DFT results

We ran GGA-PBEsol on Zn2InAl3O8 [No. 166] and found that its min. optical phonon freq. at Γ (imag. as negative) is 134.4 cm⁻¹, its mean clamped-ion dielectric constant is 3.777, its mean long-wavelength refractive index is 1.943 and its optical anisotropy Δn (ne − no) is 0.086.
When M'-YTaO4 [No. 13] is calculated with GGA-PBE, the min. optical phonon freq. at Γ (imag. as negative) is 108.0 cm⁻¹, the mean clamped-ion dielectric constant is 4.614 and the mean long-wavelength refractive index is 2.148.